Formula & Space group & System & Functional & Remark & Result \\
\hline
Li4AuNI2 & Immm & - & HSE06 & - & average volume per atom 21.2 A^3/atom \\
AuZn & Pm-3m & on the lattice of AuCu & MACE-MPA-0 (machine-learned potential) & without LO-TO splitting & ω_max(Γ) 158 1/cm \\
La2Ge2Se & R-3m & at 2 GPa & r2SCAN & - & lowest zone-centre optic mode frequency (negative when imaginary) 93.50 1/cm \\
Ti5S2Se6Te2 & P3m1 & +2% biaxial strain in the (0001) plane & r2SCAN+SOC & - & N(E) within ~0.4 eV of EF 0.412 states/eV per atom \\
MnAu5 & Cmmm & - & HSE06 & - & lowest zone-centre optic mode frequency (negative when imaginary) 59.43 1/cm \\
Y4ZrCu & P4/mmm & on the lattice of Sc4ZrCu & HSE06 & - & N(E) within ~0.2 eV of EF 0.857 states/eV per atom \\
MnHfH6 & R-3m & - & LDA & - & N(E) within ~0.2 eV of EF 0.329 states/eV per atom; spin polarization near the Fermi level -93.50 %; maximum local spin moment 1.078 Bohr magnetons \\
Sn3SeS5 & P3m1 & - & r2SCAN+D3(BJ) & - & lowest zone-centre optic mode frequency (negative when imaginary) 21.33 1/cm \\
CaBeSe2 & I-42d & - & AK13 & - & theoretical bandgap energy 3.36 eV \\
ZrPtPdZn & Imm2 & - & PBEsol & - & B0 176 GPa \\
InAl2Ga3N6 & P1 & - & PBEsol & - & B0 183 GPa \\
Sr2GaNbO6 & I4/m & - & HSE06 & - & formation energy from the elements -2.79 eV/atom \\
In4GaAl3As8 & I-4m2 & - & r2SCAN+D4 & - & electron band mass 0.07 m_e \\
Ba6ZrSe5S3 & Fmm2 & - & r2SCAN & - & lowest zone-centre optic mode frequency (negative when imaginary) 39.58 1/cm; relative permittivity εr (electronic contribution, averaged over directions) 4.666; long-wavelength index of refraction (isotropic average) 2.160 \\
Si3C & P3m1 & at 6 GPa & HSE06 & - & theoretical bandgap energy 0.00 eV \\
BaMgAsH & P4/nmm & - & PBEsol & - & hole effective mass (harmonic mean over directions) 0.399 m_e; Voigt–Reuss–Hill shear modulus 25.97 GPa; aggregate Young's modulus Y (VRH) 63.60 GPa; elastic tensor component C11 94.88 GPa; elastic tensor component C12 15.01 GPa \\
SnGe2S6 & C2/c & on the lattice of SnGe2Se6 & HSE06 & - & theoretical direct band gap 2.677 eV \\
B7NAs6 & R3 & - & SCAN0 & - & theoretical bandgap energy 3.12 eV \\
N2S3O2 & C2/c & - & HSE12 & - & theoretical bandgap energy 2.46 eV \\
Rb2K2Au4SeS3 & Imm2 & - & PBEsol & - & average volume per atom 28.8 A^3/atom \\
Al4SbAs3 & P21 & - & r2SCAN & - & calculated density 4.184 g/cc; average nearest-neighbor distance ⟨dNN⟩ 2.459 Å; unit-cell parameter a 7.119 Å; b-axis lattice constant 7.117 Å; lattice constant c 7.120 Å; β (conventional cell) 90.09 degrees \\
Cu2TeBr6 & R-3 & - & rev-vdW-DF2 & - & lowest zone-centre optic mode frequency (negative when imaginary) 46.49 1/cm \\
Pt3SSe5 & P3m1 & - & optPBE-vdW & - & N(E) within ~0.2 eV of EF 0.119 states/eV per atom \\
TiVI6 & P-31m & - & r2SCAN+D3(BJ) & not the ground state & lowest zone-centre optic mode frequency (negative when imaginary) -88.48 1/cm \\
SrFe2O6 & P-31m & on the lattice of SrRu2O6 & HSE06 & - & net magnetization 0.67 μB/atom \\
MgCd2SbClI2 & Pm & - & MACE-MPA-0 (machine-learned potential) & - & lowest zone-centre optic mode frequency (negative when imaginary) 28.02 1/cm \\
HfZrGe & P4/nmm & - & r2SCAN & - & room-temperature resistivity 37.8 μΩ·cm \\
NiTi & P21/m & +2% uniaxial strain along [100] & HSE06 & - & lowest zone-centre optic mode frequency (negative when imaginary) 154.9 1/cm \\
Al2InGa2As5 & Cm & - & HISS & - & electron band mass 0.11 m_e \\
HfNb3Se6 & R-3 & - & DD-r2SCANH & - & theoretical direct band gap 1.120 eV \\
Ru2PtCu2Al3 & Cmm2 & - & PBEsol & - & lowest zone-centre optic mode frequency (negative when imaginary) -63.08 1/cm \\
GaIn3As4 & P-3m1 & - & PBEsol & without LO-TO splitting & ω_max(Γ) 147 1/cm \\